Calculated properties

compound & space group & functional & result \\
\hline
lutetium digermanate & C2/m & r2SCAN + SOC & hole-band spin splitting 0.00 meV; valence-band spin-splitting strength α$_v$ 0.00 eV Å; spin splitting of the conduction band 0.00 meV; spin-splitting strength α in the conduction band 0.00 eV Å \\
GeTeCl & P-1 & r2SCAN + SOC & hole-band spin splitting 0.00 meV; valence-band spin-splitting strength α$_v$ 0.00 eV Å; spin splitting of the conduction band 0.00 meV; spin-splitting strength α in the conduction band 0.00 eV Å \\
BaIn$_2$F$_8$ & C2/m & r2SCAN + SOC & hole-band spin splitting 0.00 meV; valence-band spin-splitting strength α$_v$ 0.00 eV Å; spin splitting of the conduction band 0.00 meV; spin-splitting strength α in the conduction band 0.00 eV Å \\
InS & Pnnm & r2SCAN + SOC & hole-band spin splitting 0.00 meV; valence-band spin-splitting strength α$_v$ 0.00 eV Å; spin splitting of the conduction band 0.00 meV; spin-splitting strength α in the conduction band 0.00 eV Å \\
Mg2ScPN4 & Pmn21 & r2SCAN + SOC & hole-band spin splitting 5 meV; spin splitting of the conduction band 0.00 meV \\
KSiF$_5$ & Imm2 & r2SCAN + SOC & hole-band spin splitting 0.00 meV; spin splitting of the conduction band 0.00 meV \\
SrS2 & I4/mcm & r2SCAN + SOC & hole-band spin splitting 0.00 meV; valence-band spin-splitting strength α$_v$ 0.00 eV Å; spin splitting of the conduction band 0.00 meV; spin-splitting strength α in the conduction band 0.00 eV Å \\
Cs$_3$ZrOF$_5$ & I4mm & r2SCAN + SOC & hole-band spin splitting 9 meV; spin splitting of the conduction band 0.00 meV \\
C-type indium metaphosphate & Cc & r2SCAN + SOC & hole-band spin splitting 0.00 meV; spin splitting of the conduction band 0.00 meV \\
magnesium metaniobate & C2/m & r2SCAN + SOC & hole-band spin splitting 0.00 meV; valence-band spin-splitting strength α$_v$ 0.00 eV Å; spin splitting of the conduction band 0.00 meV; spin-splitting strength α in the conduction band 0.00 eV Å \\
Cs$_3$KCr$_2$O$_8$ & P$\bar{3}$m1 & r2SCAN + SOC & hole-band spin splitting 0.00 meV; valence-band spin-splitting strength α$_v$ 0.00 eV Å; spin splitting of the conduction band 0.00 meV; spin-splitting strength α in the conduction band 0.00 eV Å \\
Rb$_2$Tc$_3$Se$_6$ & C2/c & r2SCAN + SOC & hole-band spin splitting 0.00 meV; valence-band spin-splitting strength α$_v$ 0.00 eV Å; spin splitting of the conduction band 0.00 meV; spin-splitting strength α in the conduction band 0.00 eV Å \\
LiBa$_4$W$_2$N$_7$ & P2/c & r2SCAN + SOC & hole-band spin splitting 0.00 meV; valence-band spin-splitting strength α$_v$ 0.00 eV Å; spin splitting of the conduction band 0.00 meV; spin-splitting strength α in the conduction band 0.00 eV Å \\
SrAs$_2$Se$_4$ & P1 & r2SCAN + SOC & hole-band spin splitting 64 meV; spin splitting of the conduction band 18 meV \\
Sb$_6$O$_5$F$_8$ & P1 & r2SCAN + SOC & hole-band spin splitting 0.00 meV; spin splitting of the conduction band 32 meV; spin-splitting strength α in the conduction band 0.20 eV Å \\
SbF5 & I4/m & r2SCAN + SOC & hole-band spin splitting 0.00 meV; valence-band spin-splitting strength α$_v$ 0.00 eV Å; spin splitting of the conduction band 0.00 meV; spin-splitting strength α in the conduction band 0.00 eV Å \\